With DD-r²SCAN + one-dimensional multiphonon theory with HSE06 coupling, we obtain for Li on Zn's site next to Sn on Ga's site in InGaZnO4 [P2/m] (with its cations ordered, net spin 1 μB at charge +1 and 0 μB at charge 0) (remark: from an extrapolated curve; such values missed their lab check badly, and real capture can be far faster) a hole capture cross section by direct multiphonon emission at 300 K for the defect in charge state 0 of 8.9e-15 cm². Calculations on diamond(111), with one H on each top C atom, after adsorbing 1.1 HCl per nm² (periodic surface cell, 0.88 nm² in area) with r²SCAN+rVV10 (remark: a rebuilt layer, which a real surface needn't reach; this method missed its lab check on level shifts) yield an energy of the highest occupied electronic state in the slab's upper half, with the vacuum level at zero of -4.22 eV and an E_LUMO − E_vac for the upper half of the slab of -0.85 eV. Calculations on Ar impurity in the Σ5 (001) twist GB of bcc Mo (solute coverage of one atom per 0.99 nm²) with DFT (r2SCAN) (remark: not checked against measurements) yield a free surface segregation energy E_seg (bulk Mo substitutional reference, most stable site on either fracture surface, exothermic negative) of -8.80 eV. With DFT (PBEsol), we obtain for a random distribution of Re on the Cu sublattice of CuAl2 [I4/mcm] (36% of Cu sites, equivalent to 11.9 per 100 total lattice sites) (remark: not fully relaxed) an electronic density of states at the Fermi energy, N(EF) of 0.41 states/(eV atom). Calculations on GaP (space group F-43m) doped with 3.9×10²⁰ cm⁻³ O occupying 1.56% of the P sublattice (neutral dopants in a periodic supercell, undoped r2SCAN lattice parameters, without SOC) with DFT (r2SCAN) (remark: not checked against measurements) yield a calculated band gap of the pristine host of 1.851 eV. Calculations on the etch step (*O)SiF3 + HF(g) + H2O(g) → *OH + H2O(g) + SiF4(g) (HF breaking the last Si-O back bond, with H2O as the proton's relay; once the site has reacted with 2 HF) on α-cristobalite SiO2(101) surface with 4.9 NH2 groups per nm² (simulation box with 1.63 nm² in-plane area) with HSE06-D3(BJ)//r²SCAN+rVV10 with a ωB97M-V cluster correction (remark: r2SCAN+rVV10 missed its lab check on barriers; a better way to the gas may need less; a higher saddle may lie on the way; a lower path may exist; a proton is already shared or passed in the adsorbed state; the saddle covers only a later part of the step; the surface is metastable, as it has a lower form) yield an overall Ea (max. rise from any state to a later one, incl. desorption) of 1.29 eV. Calculations on the gas-phase dissociative electron attachment e⁻ + LaPhCl2 → LaCl2 + Ph⁻ with B2GP-PLYP-D3(BJ)//ωB97X-D3(BJ) (remark: not checked against measurements) yield a thermochemical onset at 0 K of 2.36 eV. Calculations on a Ga–O defect pair (Ga_Al–O_i) in alpha-Al2O3 [R-3c] (charge -1, spin 1/2, about C1 symmetry, nucleus: O with 4 Al at 1.83 to 1.99 Å, 2.18 Å from the atom with the most spin) with r²SCAN on HSE06 geometries (remark: this charge is never the stable one) yield a ¹⁷O quadrupole coupling constant of 1.99 MHz and a Voronoi atomic spin population ρ of 0.043 electrons. With DFT (LDA), we obtain for layered hexagonal (held flat) Al0.75Sc0.25N with Mg on 2.08% of the cation sites and Si on 2.08% of the cation sites (stress-free, one quasi-random Al34Sc12SiMgN48 cell) (remark: the same calculation in HSE06 missed its lab check) a calculated Eg (counting any defect levels) of 1.8 eV. Calculations on an O atom (bonded to 4 Zn; 3.31 Å from the defect) at an O vacancy holding one H (charge +1; as H on metal; the missing O was bonded to 1 Ga and 2 Zn; nearest metals Ga at 1.8 Å, Zn at 1.9 Å, Zn at 2.4 Å, Zn at 3.3 Å and Zn at 3.4 Å) in amorphous Ga-Zn oxide (Ga:Zn = 1:2) with HSE06 on r²SCAN geometries (remark: such values missed their lab check; a learned potential made the glass) yield a nuclear quadrupole coupling constant C_Q of ¹⁷O of -1.86 MHz. With rev-vdW-DF2, we obtain for a bilayer of H-WSeTe (Se-W-Te from the bottom) on H-WSeTe (Te-W-Se from the bottom) in AbA CbC stacking (sites lettered from the bottom, anions in capitals) (remark: not checked against measurements) an interlayer C-mode frequency (rigid-layer approximation) of 12.3 cm⁻¹ and a rigid-layer breathing mode frequency of 22.6 cm⁻¹. With PBEsol at r²SCAN's lattice, we obtain for As on Si's site next to Mg on Si's site in 4H-SiC [P63mc] (4H polytype, charge -1, C1 symmetry) (remark: the structure may be metastable in r2SCAN) a ⟨d(Mg–C)⟩ over 4 C neighbors of the defect Mg of 2.079 angstrom.